{"formula": "Mg3ZnO4", "sg": "Pmm2", "case": "at 12 GPa", "xc": "r²SCAN", "average lattice thermal conductivity at room temperature [W/mK]": 40.94, "directionally averaged lattice thermal conductivity at room temperature without isotope scattering [W/mK]": 43.02}